First-principles data

At the r²SCAN with semicore states level, an O atom (bonded to 2 In and 1 Zn at 1.99 to 2.09 Å) in amorphous InGaZnO4 of low density (4.75 g/cm³) (defect-free, quenched sample 7) (remark: such values missed their lab check; a learned potential made the glass) shows a nuclear quadrupole coupling constant C_Q of ¹⁷O of 4.72 MHz.